Relaxed structures from a DFT study of Si on N's site in Al7BN8 (Cm)

They can include metastable forms and reference structures, such as a clean host or a free molecule. Learned potentials proposed many of the starting structures, and made any amorphous part.

A periodic cell (Al42B6N47Si, charge -1), relaxed in r2SCAN with forces of up to 0.17 eV/Å left:
96
Lattice="9.7657 0 0.0055 4.8829 -9.1373 0.0027 -0.0177 0 -10.5579" pbc="T T T"
Al 10.014 -9.134 -10.55
N 8.002 -3.073 -10.542
Al 9.872 -3.123 -10.545
Al 7.36 -4.573 -9.663
N 10.367 -1.613 -9.664
Al 2.472 -1.451 -9.668
Si 5.438 -7.689 -9.611
Al 7.66 -7.659 -9.64
N 10.456 -7.588 -9.626
Al 12.477 -7.585 -9.633
Al 2.461 -4.561 -9.633
N 10.366 -4.616 -9.614
N 5.482 -4.434 -9.647
Al 7.345 -1.605 -9.632
N 5.494 -1.538 -9.611
Al 4.951 -4.597 -7.867
Al 9.81 -4.548 -7.855
Al 4.931 -1.506 -7.857
Al 9.85 -1.491 -7.878
Al 9.931 -7.619 -7.835
N 3.031 -4.686 -7.798
N 7.895 -4.453 -7.805
N 7.922 -1.639 -7.805
N 3.016 -1.384 -7.804
N 8.026 -7.742 -7.732
N 12.692 -7.455 -7.656
Al 4.823 -7.581 -7.539
B 7.348 -9.125 -6.962
Al 7.374 -6.114 -6.977
N 10.568 -6.052 -6.984
B 12.177 -6.089 -6.952
B 7.319 -3.053 -7.008
Al 2.483 -3.039 -6.998
N 5.693 -3.038 -7.025
N 10.409 -3.033 -7.013
N 5.539 -0.026 -6.971
N 5.536 -6.034 -6.87
N 0.834 -0.02 -6.906
Al 7.36 -0.025 -6.948
N 7.867 -9.136 -5.363
N 7.854 -3.049 -5.417
Al 9.754 -9.131 -5.267
N 12.736 -6.074 -5.344
Al 9.75 -3.054 -5.309
N 3.127 -3.04 -5.273
Al 5.001 -3.032 -5.28
Al 4.868 -6.052 -5.186
N 8.005 -6.09 -5.237
Al 9.874 -6.09 -5.247
Al 0.127 -0.022 -5.188
N 8.018 -0.011 -5.228
Al 7.36 -7.578 -4.351
N 10.379 -7.636 -4.362
Al 7.373 -4.591 -4.372
Al 2.477 -4.518 -4.369
N 10.366 -4.537 -4.367
Al 2.493 -1.56 -4.37
N 10.385 -1.594 -4.372
N 5.488 -1.497 -4.366
Al 7.363 -1.51 -4.373
N 5.481 -7.583 -4.319
Al 12.262 -7.646 -4.345
N 5.502 -4.539 -4.348
Al 9.819 -7.607 -2.593
Al 9.829 -4.591 -2.595
Al 4.953 -4.506 -2.602
Al 9.839 -1.584 -2.63
Al 4.937 -1.527 -2.594
N 7.922 -1.436 -2.552
N 12.812 -7.746 -2.509
Al 4.968 -7.627 -2.52
N 7.909 -7.489 -2.519
N 7.929 -4.68 -2.537
N 3.041 -4.43 -2.539
N 3.034 -1.659 -2.536
N 10.585 -9.136 -1.792
N 10.427 -6.101 -1.757
N 5.725 -6.019 -1.802
N 0.667 -0.086 -1.815
B 7.361 -6.074 -1.726
Al 12.251 -6.086 -1.738
Al 7.377 -3.053 -1.705
N 10.588 -3.08 -1.741
B 2.455 -3.046 -1.723
N 5.538 -3.014 -1.711
Al 2.504 -0.007 -1.69
B 7.304 -0.031 -1.747
N 7.971 -6.064 -0.161
Al 9.627 -0.268 -0.166
N 7.752 -0.102 -0.198
Al 4.918 -5.864 -0.101
N 2.977 -3.025 -0.132
Al 9.86 -6.103 -0.009
N 12.814 -6.001 -0.021
Al 4.863 -2.975 0
N 3.28 -0.042 -0.024

A periodic cell (Al42B6N47Si, charge +1), relaxed in r2SCAN with forces of up to 0.52 eV/Å left:
96
Lattice="9.7657 0 0.0055 4.8829 -9.1373 0.0027 -0.0177 0 -10.5579" pbc="T T T"
Al 4.857 -3.051 -10.55
N 12.902 -6.127 -10.52
N 8.019 -3.082 -10.547
Al 5.005 -6.083 -10.43
Al 7.805 -7.677 -9.663
Al 12.286 -7.635 -9.653
Al 7.378 -4.565 -9.651
N 10.38 -1.644 -9.694
Al 2.493 -1.496 -9.698
N 10.347 -7.615 -9.646
Al 2.495 -4.613 -9.642
N 10.391 -4.641 -9.631
N 5.497 -4.524 -9.603
N 5.481 -1.586 -9.614
Al 7.328 -1.631 -9.641
Si 5.611 -8.095 -9.142
Al 9.808 -4.509 -7.869
Al 4.928 -1.483 -7.858
Al 9.804 -1.521 -7.943
Al 9.962 -7.58 -7.812
N 3.031 -4.665 -7.798
Al 4.963 -4.49 -7.825
N 7.901 -4.425 -7.806
N 7.909 -1.628 -7.82
N 3.014 -1.338 -7.822
N 8.051 -7.703 -7.735
N 12.537 -7.432 -7.723
Al 4.54 -7.219 -7.498
N 5.674 -8.943 -7.28
B 7.454 -9.053 -7.048
Al 7.38 -6.069 -6.966
N 10.543 -5.99 -6.972
Al 2.483 -3 -6.999
N 5.7 -2.986 -6.995
B 7.319 -3.03 -6.995
N 10.41 -2.987 -7.022
N 5.521 -0.005 -6.973
Al 7.333 -0.032 -6.964
B 12.109 -6.006 -6.948
N 5.537 -5.915 -6.823
N 7.821 -9.108 -5.43
N 12.741 -6.066 -5.373
N 7.851 -3.03 -5.416
Al 5.025 -9.086 -5.299
Al 9.737 -9.116 -5.272
N 12.919 -9.116 -5.273
N 3.133 -3.034 -5.277
Al 9.747 -3.028 -5.313
N 7.999 -6.064 -5.232
Al 9.858 -6.058 -5.235
Al 5.009 -3.02 -5.241
Al 4.878 -5.994 -5.134
Al 7.37 -7.555 -4.359
N 10.367 -7.618 -4.373
Al 12.249 -7.635 -4.364
Al 2.482 -4.505 -4.356
N 10.369 -4.508 -4.365
Al 2.492 -1.544 -4.401
N 5.488 -1.469 -4.364
Al 7.372 -1.48 -4.383
N 10.383 -1.514 -4.443
N 5.487 -7.563 -4.349
Al 7.376 -4.573 -4.349
N 5.504 -4.523 -4.265
Al 9.854 -1.55 -2.661
Al 4.955 -7.65 -2.553
Al 9.833 -7.614 -2.593
Al 9.835 -4.598 -2.595
N 3.026 -1.672 -2.559
Al 4.938 -1.551 -2.595
N 7.933 -1.427 -2.556
N 12.809 -7.764 -2.529
N 7.916 -7.5 -2.521
N 7.923 -4.714 -2.514
Al 4.963 -4.56 -2.505
N 3.049 -4.458 -2.517
N 10.592 -3.069 -1.776
N 0.659 -0.057 -1.763
N 5.709 -0.015 -1.806
B 7.301 -0.04 -1.774
B 7.367 -6.118 -1.701
N 10.454 -6.106 -1.743
Al 12.291 -6.116 -1.71
B 2.459 -3.073 -1.742
Al 7.388 -3.061 -1.711
N 5.55 -3.033 -1.691
Al 2.508 -0.026 -1.714
N 5.716 -6.134 -1.649
N 7.741 -0.089 -0.181
N 7.94 -6.092 -0.144
N 2.99 -3.079 -0.14
Al 9.599 -0.276 -0.145
N 3.275 -0.079 -0.056
Al 9.835 -6.096 -0.029
Al 9.912 -3.149 -0.025
Al 5.131 -0.061 -0.028

A periodic cell (Al42B6N47Si, charge +3), relaxed in r2SCAN with forces of up to 0.19 eV/Å left:
96
Lattice="9.7657 0 0.0055 4.8829 -9.1373 0.0027 -0.0177 0 -10.5579" pbc="T T T"
N 12.728 -6.125 -10.501
Al 4.877 -3.107 -10.533
N 7.994 -2.979 -10.512
Al 9.863 -3.013 -10.494
N 3.104 -0.143 -10.491
Al 4.962 -0.069 -10.502
Al 9.631 -0.043 -10.512
Al 4.832 -6.193 -10.407
Al 9.89 -6.077 -10.414
Al 7.17 -7.929 -9.556
N 10.306 -7.637 -9.619
Al 12.188 -7.638 -9.587
N 5.488 -4.652 -9.619
Al 2.469 -4.594 -9.589
Al 7.361 -4.45 -9.606
N 10.377 -4.545 -9.59
Al 2.481 -1.594 -9.578
N 5.456 -1.609 -9.603
Al 7.317 -1.548 -9.591
N 10.363 -1.468 -9.595
N 7.837 -7.78 -7.8
Al 9.771 -7.66 -7.834
Al 4.864 -7.645 -7.793
N 12.745 -7.521 -7.775
N 3.023 -4.723 -7.778
Al 4.937 -4.611 -7.819
Al 9.816 -4.565 -7.816
N 7.906 -4.476 -7.791
N 7.883 -1.663 -7.774
Al 4.918 -1.549 -7.822
Al 9.792 -1.547 -7.829
N 3.005 -1.426 -7.759
N 5.513 -6.136 -6.982
Al 7.349 -6.115 -6.969
N 10.549 -6.125 -7.019
B 12.187 -6.126 -6.986
Al 2.481 -3.071 -6.96
N 5.692 -3.079 -6.996
B 7.305 -3.046 -6.974
N 10.409 -3.044 -6.995
B 2.401 -0.064 -6.956
N 0.779 -0.025 -6.994
N 5.488 -0.022 -6.978
Al 7.326 -0.034 -6.953
N 12.745 -6.147 -5.414
N 7.841 -3.048 -5.405
N 2.928 -0.034 -5.382
Al 4.877 -6.128 -5.253
Al 9.862 -6.114 -5.265
N 3.164 -3.059 -5.257
Al 9.738 -3.037 -5.305
Al 4.83 -0.035 -5.265
N 7.983 -6.124 -5.216
Al 5.029 -3.07 -5.233
Al 0.09 -0.031 -5.234
N 7.986 -0.012 -5.239
Al 2.55 -4.581 -4.472
N 10.462 -4.544 -4.501
Al 12.192 -7.666 -4.384
Al 7.317 -7.63 -4.351
Al 7.407 -4.586 -4.376
Al 2.478 -1.603 -4.354
Al 7.348 -1.493 -4.359
N 10.316 -7.656 -4.345
N 5.443 -7.626 -4.309
N 5.511 -4.63 -4.301
N 10.352 -1.577 -4.313
N 5.477 -1.513 -4.334
Al 10.256 -4.318 -2.753
Al 4.774 -7.694 -2.593
Al 9.803 -7.684 -2.588
Al 4.877 -4.586 -2.563
N 8.259 -4.392 -2.632
Al 4.958 -1.583 -2.563
Al 9.785 -1.478 -2.553
N 7.884 -7.683 -2.473
N 12.652 -7.74 -2.502
N 2.917 -4.49 -2.542
N 3.052 -1.732 -2.501
N 7.88 -1.335 -2.499
N 10.176 -5.967 -1.759
N 5.442 -6.176 -1.66
Al 12.198 -6.102 -1.697
B 8.721 -5.339 -1.661
N 5.555 -3.114 -1.702
B 2.469 -2.991 -1.657
Al 7.393 -2.958 -1.682
N 10.646 -2.927 -1.658
N 5.652 -0.024 -1.703
B 7.261 -0.013 -1.713
N 5.49 -9.112 -1.649
Al 2.46 -0.195 -1.649
Si 6.989 -6.812 -1.163
N 8.121 -5.676 -0.387
N 3.004 -3.099 -0.101
N 7.787 -0.006 -0.097

A periodic cell (Al42B6N47Si, atomic moments summing to 0.5 μB), relaxed in r2SCAN with forces of up to 0.42 eV/Å left:
96
Lattice="9.7657 0 0.0055 4.8829 -9.1373 0.0027 -0.0177 0 -10.5579" pbc="T T T"
Al 4.849 -2.995 -10.553
N 12.867 -6.06 -10.547
N 8.019 -3.058 -10.54
Al 9.894 -3.105 -10.542
Al 7.717 -7.627 -9.661
Al 7.384 -4.554 -9.655
N 10.365 -1.556 -9.67
Al 2.483 -1.462 -9.668
Si 5.469 -7.777 -9.573
N 10.403 -7.589 -9.627
Al 12.382 -7.607 -9.618
Al 2.484 -4.583 -9.625
N 10.388 -4.609 -9.618
N 5.499 -4.473 -9.635
N 5.48 -1.553 -9.608
Al 7.332 -1.61 -9.622
Al 9.816 -4.544 -7.856
Al 4.92 -1.504 -7.85
Al 9.837 -1.496 -7.877
Al 9.916 -7.613 -7.818
N 3.035 -4.684 -7.796
Al 4.951 -4.575 -7.849
N 7.901 -4.447 -7.805
N 7.917 -1.634 -7.804
N 3.007 -1.376 -7.805
N 8.004 -7.734 -7.749
N 12.665 -7.457 -7.67
Al 4.773 -7.536 -7.519
N 5.704 -9.128 -6.952
B 7.345 -9.117 -6.977
Al 7.373 -6.102 -6.972
N 10.564 -6.045 -6.982
Al 2.483 -3.035 -6.994
N 5.696 -3.03 -7.02
B 7.32 -3.05 -7
N 10.411 -3.028 -7.019
N 5.526 -0.021 -6.969
B 12.166 -6.082 -6.948
N 5.532 -6.018 -6.874
Al 7.345 -0.031 -6.941
N 7.856 -9.132 -5.377
N 12.738 -6.077 -5.351
N 7.856 -3.046 -5.417
Al 9.747 -9.131 -5.262
Al 9.752 -3.054 -5.312
N 3.133 -3.044 -5.27
Al 5.006 -3.031 -5.27
N 8.008 -6.088 -5.239
Al 9.874 -6.085 -5.243
Al 4.871 -6.039 -5.184
Al 0.131 -0.018 -5.207
N 8.021 -0.007 -5.232
Al 7.364 -7.575 -4.357
N 10.377 -7.633 -4.361
Al 7.38 -4.589 -4.371
Al 2.48 -4.521 -4.366
N 10.369 -4.534 -4.363
Al 2.497 -1.561 -4.376
N 10.389 -1.587 -4.39
N 5.489 -1.494 -4.361
Al 7.365 -1.506 -4.371
N 5.483 -7.579 -4.339
Al 12.258 -7.645 -4.349
N 5.507 -4.541 -4.334
Al 4.964 -7.636 -2.555
Al 9.824 -7.606 -2.592
Al 9.837 -4.591 -2.59
Al 4.956 -4.514 -2.592
Al 9.846 -1.584 -2.65
Al 4.937 -1.537 -2.592
N 12.811 -7.754 -2.509
N 7.913 -7.487 -2.519
N 7.932 -4.689 -2.532
N 3.046 -4.442 -2.526
N 3.034 -1.668 -2.535
N 7.926 -1.432 -2.543
N 5.732 -6.053 -1.782
N 0.664 -0.08 -1.828
N 5.694 -0.003 -1.797
B 7.29 -0.03 -1.754
B 7.379 -6.079 -1.734
N 10.445 -6.101 -1.748
Al 12.271 -6.101 -1.725
B 2.458 -3.051 -1.724
Al 7.385 -3.055 -1.703
N 10.592 -3.073 -1.742
N 5.544 -3.026 -1.701
Al 2.504 -0.012 -1.701
N 7.973 -6.049 -0.164
Al 9.578 -0.263 -0.217
N 7.722 -0.091 -0.184
Al 4.971 -5.877 -0.1
N 2.98 -3.045 -0.126
Al 9.858 -6.082 -0.017
N 3.259 -0.038 -0.023
Al 5.135 -0.016 -0.004

A periodic cell (Al42B6N47Si, charge +2, atomic moments summing to 0.4 μB), relaxed in r2SCAN with forces of up to 0.20 eV/Å left:
96
Lattice="9.7657 0 0.0055 4.8829 -9.1373 0.0027 -0.0177 0 -10.5579" pbc="T T T"
N 12.755 -6.125 -10.502
Al 4.867 -3.094 -10.53
N 7.972 -3.031 -10.496
Al 9.843 -3.019 -10.486
N 3.08 -0.062 -10.453
Al 4.944 -0.052 -10.492
Al 9.649 -0.01 -10.506
Al 4.888 -6.225 -10.383
Al 9.862 -6.079 -10.428
N 10.31 -7.627 -9.612
Al 12.203 -7.637 -9.594
Al 2.478 -4.594 -9.596
N 5.445 -4.623 -9.621
Al 7.338 -4.56 -9.594
N 10.375 -4.555 -9.596
N 5.453 -1.594 -9.607
Al 7.32 -1.571 -9.598
Al 2.468 -1.542 -9.568
N 10.349 -1.47 -9.601
Al 7.205 -7.752 -9.497
Al 9.781 -7.674 -7.819
Al 4.881 -7.641 -7.816
N 12.746 -7.52 -7.772
N 3.015 -4.729 -7.772
Al 4.932 -4.613 -7.821
Al 9.81 -4.567 -7.82
N 7.902 -4.445 -7.761
N 7.887 -1.663 -7.778
Al 4.922 -1.555 -7.825
Al 9.794 -1.543 -7.833
N 3.013 -1.445 -7.754
N 7.869 -7.863 -7.703
N 5.51 -6.134 -6.974
Al 7.35 -6.136 -7.004
N 10.549 -6.128 -7.019
B 12.191 -6.129 -6.993
Al 2.48 -3.074 -6.958
N 5.689 -3.08 -6.997
B 7.315 -3.059 -6.982
N 10.409 -3.045 -6.999
N 0.781 -0.028 -6.991
N 5.505 -0.037 -6.969
Al 7.339 -0.039 -6.954
B 2.429 -0.059 -6.944
N 12.75 -6.152 -5.41
N 7.841 -3.043 -5.405
N 2.931 -0.056 -5.353
Al 4.882 -6.132 -5.253
Al 9.855 -6.117 -5.27
Al 9.736 -3.042 -5.308
Al 4.828 -0.041 -5.263
N 7.977 -6.125 -5.226
N 3.163 -3.059 -5.249
Al 5.029 -3.069 -5.236
Al 0.093 -0.036 -5.238
N 7.987 -0.019 -5.233
Al 2.554 -4.588 -4.477
N 10.469 -4.549 -4.511
N 10.321 -7.659 -4.354
Al 12.195 -7.67 -4.383
Al 7.32 -7.637 -4.362
Al 7.406 -4.584 -4.393
Al 7.346 -1.5 -4.352
N 5.444 -7.631 -4.314
N 5.508 -4.627 -4.305
Al 2.474 -1.607 -4.334
N 10.346 -1.587 -4.311
N 5.474 -1.516 -4.326
Al 10.291 -4.312 -2.759
N 8.282 -4.368 -2.673
Al 4.769 -7.696 -2.597
Al 9.803 -7.685 -2.598
Al 4.867 -4.58 -2.567
Al 4.954 -1.579 -2.554
Al 9.773 -1.486 -2.551
N 7.886 -7.688 -2.505
N 12.649 -7.745 -2.504
N 2.907 -4.485 -2.546
N 3.046 -1.716 -2.476
N 7.869 -1.346 -2.49
N 10.193 -5.97 -1.782
N 5.475 -9.124 -1.668
N 5.422 -6.163 -1.688
Al 12.211 -6.104 -1.692
B 8.733 -5.344 -1.726
N 5.548 -3.112 -1.702
Al 7.391 -2.979 -1.675
N 5.643 -0.02 -1.696
B 7.258 -0.022 -1.698
B 2.458 -2.965 -1.634
N 10.638 -2.925 -1.649
Al 2.447 -0.164 -1.624
Si 6.969 -6.811 -1.196
N 8.121 -5.681 -0.478
N 2.991 -3.067 -0.094
N 7.787 -0.02 -0.105

A periodic cell (Al42B6N47Si, charge +5), relaxed in r2SCAN with forces of up to 0.16 eV/Å left:
96
Lattice="9.7657 0 0.0055 4.8829 -9.1373 0.0027 -0.0177 0 -10.5579" pbc="T T T"
N 7.94 -9.105 -10.519
N 12.752 -6.119 -10.49
Al 4.846 -3.067 -10.529
N 7.965 -3.05 -10.523
Al 4.953 -0.051 -10.502
Al 9.666 -0.037 -10.55
Al 4.858 -6.16 -10.419
Al 9.826 -3.002 -10.443
Al 9.959 -6.11 -10.321
N 10.339 -7.669 -9.572
Al 12.215 -7.666 -9.584
Al 7.448 -7.646 -9.574
Al 2.463 -4.558 -9.589
N 5.455 -4.612 -9.633
Al 7.326 -4.474 -9.565
N 10.363 -4.538 -9.571
N 5.446 -1.584 -9.613
Al 7.321 -1.565 -9.597
N 10.335 -1.44 -9.581
Al 2.446 -1.428 -9.535
N 7.893 -7.731 -7.78
Al 9.814 -7.655 -7.777
Al 4.92 -7.631 -7.768
N 12.803 -7.547 -7.814
N 3.023 -4.702 -7.792
Al 4.927 -4.593 -7.819
Al 9.821 -4.553 -7.783
N 7.908 -4.461 -7.78
N 7.88 -1.689 -7.777
Al 4.935 -1.534 -7.818
Al 9.782 -1.548 -7.808
N 3.015 -1.386 -7.754
N 5.534 -6.113 -6.996
Al 7.367 -6.089 -6.968
N 10.571 -6.112 -7.003
B 12.208 -6.131 -7.01
N 5.69 -3.071 -6.998
Al 2.481 -3.043 -6.967
B 7.302 -3.05 -6.981
N 10.409 -3.037 -6.958
B 2.42 -0.075 -6.956
Al 7.351 -0.051 -6.961
N 0.8 -0.016 -7.006
N 5.518 -0.026 -6.958
N 12.751 -6.2 -5.499
N 7.837 -3.064 -5.376
N 2.938 -0.058 -5.399
Al 4.875 -6.131 -5.28
Al 9.733 -3.053 -5.254
Al 4.839 -0.041 -5.261
N 7.989 -6.125 -5.23
Al 9.86 -6.101 -5.238
N 3.147 -3.071 -5.247
Al 5.016 -3.07 -5.24
Al 0.085 -0.052 -5.246
N 7.987 -0.05 -5.24
Al 2.534 -4.66 -4.612
Al 7.31 -7.655 -4.457
Al 12.197 -7.694 -4.412
Al 7.373 -4.612 -4.414
N 10.415 -4.548 -4.386
Al 7.322 -1.522 -4.356
N 5.44 -7.63 -4.341
N 10.328 -7.649 -4.341
N 5.493 -4.638 -4.318
Al 2.463 -1.609 -4.348
N 10.354 -1.578 -4.304
N 5.442 -1.52 -4.314
N 2.888 -4.832 -2.742
Al 4.772 -7.753 -2.635
Al 9.801 -7.69 -2.609
N 7.85 -7.612 -2.58
Al 4.746 -4.578 -2.63
Al 10.819 -4.383 -2.639
Al 9.749 -1.509 -2.569
N 12.658 -7.878 -2.512
Al 4.93 -1.574 -2.547
N 7.848 -1.448 -2.493
N 7.89 -4.791 -2.43
N 3.006 -1.656 -2.423
Si 7.05 -6.272 -1.808
Al 12.302 -6.282 -1.683
N 5.378 -6.186 -1.701
N 10.204 -5.945 -1.663
N 5.453 -3.14 -1.714
Al 7.29 -3.031 -1.658
B 7.263 -0.063 -1.72
N 0.589 0 -1.689
Al 2.419 -0.036 -1.676
N 5.635 -0.021 -1.696
N 10.646 -2.894 -1.598
B 8.857 -5.415 -1.531
B 2.359 -2.592 -1.409
N 8.013 -6.001 -0.245
N 2.958 -2.966 -0.065
N 7.817 -0.025 -0.103

A periodic cell (Al42B6N47Si, charge +4, atomic moments summing to 0.5 μB), relaxed in r2SCAN with forces of up to 0.24 eV/Å left:
96
Lattice="9.7657 0 0.0055 4.8829 -9.1373 0.0027 -0.0177 0 -10.5579" pbc="T T T"
N 12.734 -6.124 -10.496
Al 4.875 -3.093 -10.537
N 7.997 -3.002 -10.51
Al 9.867 -3.015 -10.496
N 3.085 -0.08 -10.508
Al 4.964 -0.056 -10.502
Al 4.82 -6.125 -10.438
Al 9.884 -6.1 -10.388
N 10.318 -7.647 -9.601
Al 12.188 -7.64 -9.587
Al 2.461 -4.585 -9.587
N 5.483 -4.63 -9.613
N 10.363 -4.553 -9.594
Al 7.354 -4.455 -9.593
Al 2.487 -1.576 -9.586
N 5.452 -1.596 -9.609
Al 7.322 -1.555 -9.594
N 10.369 -1.457 -9.6
Al 7.191 -7.924 -9.483
N 7.859 -7.765 -7.764
Al 9.79 -7.656 -7.817
N 12.766 -7.52 -7.79
N 3.022 -4.718 -7.781
Al 4.933 -4.592 -7.812
Al 9.819 -4.561 -7.811
N 7.908 -4.473 -7.785
N 7.888 -1.665 -7.778
Al 4.927 -1.541 -7.822
Al 9.795 -1.547 -7.832
N 3.013 -1.411 -7.769
Al 4.865 -7.624 -7.713
N 5.524 -6.11 -6.97
N 10.56 -6.119 -7.017
B 12.193 -6.104 -6.984
Al 2.486 -3.062 -6.964
N 5.7 -3.069 -6.997
B 7.312 -3.045 -6.974
N 10.416 -3.039 -6.997
B 2.42 -0.065 -6.95
N 0.793 -0.017 -7.007
N 5.502 -0.02 -6.972
Al 7.337 -0.039 -6.955
Al 7.361 -6.096 -6.948
N 12.747 -6.139 -5.416
N 7.843 -3.049 -5.398
N 2.932 -0.039 -5.389
Al 9.864 -6.108 -5.262
N 3.166 -3.062 -5.26
Al 9.739 -3.037 -5.306
Al 4.836 -0.037 -5.264
Al 4.875 -6.113 -5.243
N 7.987 -6.119 -5.201
Al 5.031 -3.063 -5.236
Al 0.094 -0.032 -5.239
N 7.993 -0.011 -5.242
Al 2.539 -4.576 -4.471
N 10.451 -4.542 -4.483
Al 12.188 -7.663 -4.4
Al 7.317 -7.638 -4.377
Al 7.407 -4.583 -4.366
Al 2.486 -1.606 -4.363
Al 7.352 -1.492 -4.363
N 10.316 -7.652 -4.348
N 5.444 -7.622 -4.318
N 5.512 -4.622 -4.295
N 10.36 -1.575 -4.324
N 5.483 -1.511 -4.332
Al 10.226 -4.332 -2.736
Al 4.739 -7.705 -2.623
Al 9.811 -7.697 -2.596
Al 4.861 -4.568 -2.57
N 8.237 -4.436 -2.583
Al 4.96 -1.583 -2.567
Al 9.783 -1.491 -2.573
N 7.876 -7.698 -2.497
N 12.629 -7.742 -2.508
N 2.907 -4.491 -2.537
N 3.054 -1.746 -2.507
N 7.881 -1.341 -2.497
N 5.5 -9.106 -1.69
N 5.429 -6.186 -1.684
Al 12.195 -6.103 -1.692
N 10.158 -5.984 -1.729
N 5.553 -3.112 -1.703
B 2.465 -3.002 -1.662
Al 7.387 -2.962 -1.675
N 10.64 -2.929 -1.664
Al 2.462 -0.221 -1.673
N 5.654 -0.027 -1.698
B 7.261 -0.014 -1.717
B 8.708 -5.389 -1.624
Si 6.958 -6.833 -1.276
N 8.059 -5.804 -0.344
N 2.999 -3.084 -0.1
N 7.811 0 -0.095
Al 9.662 -0.083 -0.01

A periodic cell (Al42B6N47Si, charge +7), relaxed in r2SCAN with forces of up to 0.19 eV/Å left:
96
Lattice="9.7657 0 0.0055 4.8829 -9.1373 0.0027 -0.0177 0 -10.5579" pbc="T T T"
N 7.985 -9.101 -10.54
N 12.543 -6.105 -10.506
N 7.955 -3.059 -10.519
Al 4.838 -3.029 -10.525
Al 10.309 -6.05 -10.378
Al 9.813 -3.02 -10.434
N 10.206 -7.656 -9.57
Al 12.168 -7.725 -9.563
Al 8.147 -7.585 -9.605
N 5.428 -4.622 -9.628
Al 7.339 -4.517 -9.58
N 5.454 -1.59 -9.592
Al 7.305 -1.614 -9.554
N 10.323 -1.431 -9.583
N 10.365 -4.501 -9.536
Al 2.439 -4.445 -9.52
Al 2.439 -1.362 -9.528
N 12.805 -7.596 -7.856
N 7.939 -7.729 -7.777
N 3.025 -4.694 -7.766
Al 4.927 -4.598 -7.799
N 7.887 -4.477 -7.786
Al 9.788 -4.541 -7.767
N 7.887 -1.719 -7.767
Al 4.924 -1.539 -7.803
Al 9.78 -1.548 -7.801
N 3.014 -1.371 -7.754
Al 9.866 -7.641 -7.67
Al 4.831 -7.654 -7.515
N 5.538 -6.116 -6.986
Al 7.373 -6.107 -6.973
N 10.595 -6.077 -6.985
B 12.189 -6.032 -6.973
N 5.689 -3.079 -7.002
B 7.298 -3.072 -6.975
N 10.411 -3.033 -6.96
B 2.443 -0.06 -6.96
Al 7.355 -0.107 -6.956
N 0.815 -0.025 -6.995
Al 2.478 -3.012 -6.946
N 5.536 -0.045 -6.941
N 12.766 -6.189 -5.506
N 7.836 -3.074 -5.378
N 2.942 -0.055 -5.394
Al 9.729 -3.057 -5.263
N 8.008 -0.058 -5.25
Al 4.891 -6.105 -5.247
N 7.987 -6.128 -5.232
Al 9.849 -6.093 -5.219
N 3.158 -3.07 -5.241
Al 5.026 -3.069 -5.244
Al 0.106 -0.077 -5.217
Al 4.836 -0.05 -5.247
Al 2.526 -4.649 -4.613
Al 7.308 -7.652 -4.457
Al 12.193 -7.702 -4.446
Al 7.392 -4.618 -4.401
N 10.411 -4.542 -4.39
Al 7.326 -1.532 -4.368
N 5.436 -7.629 -4.345
N 10.328 -7.649 -4.349
N 5.511 -4.629 -4.311
Al 2.475 -1.61 -4.346
N 10.37 -1.597 -4.308
N 5.451 -1.526 -4.316
Al 4.755 -7.765 -2.651
N 2.879 -4.826 -2.744
Al 4.729 -4.548 -2.666
Al 9.762 -7.697 -2.632
N 7.822 -7.61 -2.576
Al 10.797 -4.362 -2.65
Al 4.915 -1.591 -2.566
Al 9.754 -1.535 -2.601
N 12.652 -7.903 -2.539
N 7.849 -1.454 -2.494
N 7.887 -4.805 -2.4
N 2.997 -1.658 -2.417
Si 7.039 -6.273 -1.781
Al 12.224 -6.309 -1.781
B 7.231 -0.084 -1.804
N 5.344 -6.205 -1.687
N 10.209 -5.951 -1.691
N 5.442 -3.147 -1.703
Al 7.286 -3.049 -1.66
N 0.58 -0.005 -1.697
Al 2.419 -0.032 -1.669
N 5.638 -0.032 -1.743
N 10.637 -2.893 -1.583
B 8.851 -5.441 -1.474
B 2.353 -2.583 -1.402
N 8.027 -6.006 -0.247
Al 4.62 -5.848 -0.052
Al 9.539 -0.281 -0.132
N 7.746 -0.036 -0.091
N 2.956 -2.938 -0.049
Al 5.022 -0.121 -0.005
